First-principles data

Formula; Symmetry; Theory; Result
C7H5Cl2NO2; P212121, no. 19; r2SCAN+rVV10; "hole mass (along c) 13 m_e; hole mass (along b) 14 m_e; hole mass (along a) 16 m_e"
Ca2YSbO6; R-3, no. 148; r2SCAN; "hole mass (in the ab plane) 2.3 m_e; hole mass (along c) 3.0 m_e"
GeSi15; P1; r2SCAN; "hole mass (at 5° from b) 0.31 m_e; hole mass (across that direction) 0.32 m_e"
ThPa2O7; R-3m, no. 166; r2SCAN; "hole mass (in the ab plane) 3.0 m_e; hole mass (along c) 8.4 m_e"
LuSF; R-3m, no. 166; r2SCAN; "hole mass (in the ab plane) 0.61 m_e; hole mass (along c) 2.0 m_e"
LaTbS3; Pnma, no. 62; r2SCAN; "hole mass (along a) 0.84 m_e; hole mass (along b) 1.0 m_e; hole mass (along c) 1.3 m_e"
BaLaCdTaO6; Cm, no. 8; r2SCAN; "hole mass (along b) 0.86 m_e; hole mass (at 4° from c) 0.94 m_e; hole mass (at 4° from the normal to the bc plane) 23 m_e"
C3H8ClNO2; P212121, no. 19; r2SCAN+rVV10; "hole mass (along c) 4.0 m_e; hole mass (along a) 16 m_e; hole mass (along b) 18 m_e"
manganese(II) fluorosulfate (MnS2O6F2); P-3, no. 147; r2SCAN+U+rVV10; hole mass (in the ab plane) 5.0 m_e
C13H11BF2N2O; P-1, no. 2; r2SCAN+rVV10; "hole mass (at 5° from [1−11]) 2.5 m_e; hole mass (at 17° from [110]) 14 m_e"
Cs4PdP2Se8; P21/c, no. 14; r2SCAN+rVV10; "hole mass (at 9° from a) 1.0 m_e; hole mass (at 9° from the normal to the ab plane) 5.3 m_e; hole mass (along b) 5.7 m_e"
Fr2PdCl5; P4/mmm, no. 123; r2SCAN+rVV10; "hole mass (in the ab plane) 33 m_e; hole mass (along c) 0.047 m_e"